Computed values

Formula & Space group & System & Method & Remark & Result \\
\hline
ZnIr$_5$Mg$_2$B$_2$ & No. 127 & neutral B vacancy (VB), 40-atom cell & r2SCAN & - & average outward movement of the atoms coordinating the defect site -0.045 angstrom; largest displacement of a host atom 0.109 angstrom \\
CoRuNb & - & (11-20) film, about 8 Å thick & rev-vdW-DF2 & - & work function 4.90 eV \\
orthorhombic sodium tin bromide & Cmc2$_{1}$, No. 36 & - & TASK & doubtful & directionally averaged hole effective mass (harmonic mean) 1.809 mₑ \\
CoV$_3$Hf$_2$ & No. 166 & neutral N in an interstitial position (N$_{\mathrm{i}}$), 24-atom cell & PBEsol & - & D(E) averaged from about 0.4 eV below to about 0.4 eV above E$_F$ 1.004 states/eV per atom \\